First-principles data

1. TiO$_{2}$ (anatase, 8 f.u.) with Sc on 2 of the Ti sites and F on 2 of the O sites, lowest arrangement found, stress-free, space group C2/m: r2SCAN+rVV10 (remark: not checked against measurements) mean bond length of Sc 2.069 Å, effective coordination number of Sc 5.9, mean bond length of Ti 1.929 Å, effective coordination number of Ti 5.6